Calculated properties

crystal & symmetry & system & theory & remark & result \\
\hline
SrCa5Se6 & P-62m & - & DFT-HSE06 & - & mixing energy relative to CaSe and SrSe in the P63/mmc structure 6.401 meV per atom \\
Cs3H2F (100) surface & I4/mmm, #139 & film thickness 10.8 Å & rSCAN & - & calculated lowest direct bandgap 2.427 eV \\
Y5PdTe4 & I4/m, #87 & - & PET-MAD-S 1.6 (machine-learned potential) & - & ΔHf -1.41 eV/atom \\
Sc15WSi32 & P1, #1 & - & DFT-r2SCAN & - & density of states within about 0.4 eV of the Fermi energy 0.340 states/eV per atom \\
Cu2ZrF8 (101) surface & I422, #97 & film thickness 14.1 Å & DFT-HSE06 & - & VBM depth below vacuum 10.46 eV \\
La2Ru2GeSi & P4mm, #99 & lead incorporated on the silicon sublattice (Pb_Si), substitution level 1/4 & DFT-PBEsol & - & density of states within about 0.4 eV of the Fermi energy 0.710 states/eV per atom \\
Ga3B2P3Sb2 & R3m, #160 & aluminum incorporated on the gallium sublattice (Al_Ga) (next to 3 P), Al doping level: 8.33% & DFT-PBEsol & doubtful: differences from other cells or methods may come from unequal k-meshes, smearings or other settings & density of states within about 0.4 eV of the Fermi energy 0.144 states/eV per atom \\
YSeO3F & P21/m, #11 & - & DFT-PBEsol & - & ΔHf -2.47 eV/atom \\
MnCoPt2Ni2 (001) surface & P2/m, #10 & film thickness 19.0 Å & HISS & - & total magnetic moment per atom 1.50 μ_B/atom \\
Mg2CdZnO4 & Pm, #6 & - & DFT (LDA) & - & calculated widest band gap in the vicinity of the Fermi level 1.208 eV; calculated HOMO-LUMO gap 1.208 eV \\
Y3NiIn5 & - & (10-10) film, thickness t ≈ 13 Å (ordered-cell indices) & TASK & doubtful: the run may have ended in a false, metastable or unconverged electronic or spin state & vacuum work function 3.37 eV \\
Al4GaN3As2 & P1 & - & PBE0 & - & calculated E_gap 2.57 eV \\
V2Nb2C3Si & P3m1, #156 & - & DFT-PBEsol & - & ΔHf -0.58 eV/atom \\
CaNiCN & P4/nmm, #129 & boron incorporated on the nitrogen sublattice (B_N), substitution level 1/8 & DFT-r2SCAN & - & substitutional energy 3.27 eV \\
Pt4NiCu4 & I4/mmm, #139 & - & DFT-PBEsol & - & lowest ω_opt(Γ) (< 0 if imaginary) 77.22 1/cm \\
ordered InSe0.5S0.5 & P2/m, #10 & - & HSE03+SOC & - & calculated lowest direct bandgap 1.796 eV; hole eff. mass (directional harmonic avg.) 0.319 m₀ \\